First-principles data

DyRh2Zn20 in #227 was studied in DFT-r2SCAN, where its Dy 5d PDOS at EF (states/eV/Dy atom) equals 0.65, its Rh 4d PDOS at EF (states/eV/Rh atom) equals 0.28 and its Zn 3d PDOS at EF (states/eV/Zn atom) equals 0.006.